{"formula": "amorphous HfO2 with 6.7 OH per nm²", "case": "reaction [C6H6N]* + Hf(NO3)4 → NO3* + [C6H6N]Hf(NO3)3 at a full inhibitor layer of aniline (bound by aniline + OH* → C6H6N* + H2O; 4.2 per nm²), 1.19 nm² cell, gas at 10 Pa", "xc": "transition-state theory on rev-vdW-DF2//r2SCAN+rVV10", "remark": "not checked against measurements; from a constrained structure, not a true saddle; one patch of a glass that a learned potential made; the true top may be higher; with estimated vibrations", "log10 of the rate constant from the adsorbed state in s⁻¹ at 250 °C": -6.0, "log10 of the rate constant of the reverse reaction in s⁻¹ at 250 °C": -5.6, "log10 of the reactive uptake coefficient at 250 °C": -20.5}